Crystal & Symmetry & System & Functional & Remark & Highest zone-center phonon [cm⁻¹] & experiment \\
\hline
NbTiC$_2$ & P4/mmm, No. 123 & at 1.5 GPa & DFT (PBE) & without LO-TO splitting & 599 & - \\
PbCa$_3$F$_8$ & Cmmm, No. 65 & - & PET-MAD-S 1.6 (machine-learned potential) & without LO-TO splitting & 370 & - \\
Se & P3$_1$21, No. 152 & at 1.5 GPa & PBE+D3 & without LO-TO splitting & 203 & Se (trigonal, P3121) at ambient pressure: highest zone-centre phonon 237 cm⁻¹ (A1 mode, Raman scattering) \\
AlZr$_3$HfYN$_2$ & P3m1, No. 156 & - & SevenNet-0 (machine-learned potential) & without LO-TO splitting & 436 & - \\
ZnAu & P6$_3$/mmc, No. 194 & - & DFT (PBEsol) & without LO-TO splitting & 187 & - \\
Al$_3$SbAs$_2$ & P3m1, No. 156 & -4.5% biaxial strain in the (0001) plane, other dimensions held & DFT (PBE) & without LO-TO splitting & 397 & - \\
Au$_5$Cu$_3$ & I4/mmm, No. 139 & - & MACE-MPA-0 (machine-learned potential) & without LO-TO splitting & 183 & - \\
PtTe2 & - & sheet, +2% biaxial strain in its plane & revPBE & without LO-TO splitting & 168 & - \\
PdPt$_2$Co$_2$Fe$_5$ & P4/mmm, No. 123 & - & PET-OMat-S (machine-learned potential) & without LO-TO splitting & 264 & - \\
PdCoFe$_2$ & Cmmm, No. 65 & - & PET-OMat-S (machine-learned potential) & without LO-TO splitting & 299 & - \\
TlGaIn$_2$Te$_6$ & P$\bar{6}$m2, No. 187 & - & MACE-MPA-0 (machine-learned potential) & without LO-TO splitting & 161 & - \\
Hf$_2$SnPbO$_6$ & P4/mmm, No. 123 & - & DFT (PBEsol) & without LO-TO splitting & 783 & - \\
cubic CaTiO3 & Pm-3m & - & PET-OMat-S+D3(BJ) (machine-learned potential) & without LO-TO splitting & 584 & - \\
Al$_2$GaScN$_4$ & P$\bar{4}$2m, No. 111 & - & PET-OMat-S (machine-learned potential) & without LO-TO splitting & 685 & - \\
Ga$_3$InSe$_4$ & P3m1, No. 156 & - & SevenNet-l3i5+D3(BJ) (machine-learned potential) & without LO-TO splitting & 275 & - \\
gamma-CuTi & P4/nmm, No. 129 & - & DFT (PBE) & without LO-TO splitting & 298 & - \\